- Cu₂CdSnTe₃Se [Cm]: HSE06+SOC ratio of electrical conductivity to relaxation time at 300 K without doping 6.1e-05 ×10¹⁸ per Ω m s, ratio of electrical conductivity to relaxation time at 600 K without doping 0.025 ×10¹⁸ per Ω m s, ratio of electrical conductivity to relaxation time at 900 K without doping 0.24 ×10¹⁸ per Ω m s
- CdZn₃O₄ [P3m1]: r2SCAN meta-GGA average electronic dielectric constant 5.27
- Sn₄GeTe₄Se [R3m]: HSE06+SOC intrinsic charge-carrier density (n_i, 300 K) 2.1e+17 cm⁻³, intrinsic charge-carrier density (n_i, 600 K) 3.2e+18 cm⁻³, intrinsic charge-carrier density (n_i, 900 K) 1.2e+19 cm⁻³
- La₂Bi₄O₉ [C2]: r²SCAN+SOC intrinsic S at T = 900 K (DOS scattering model) -383 μV/K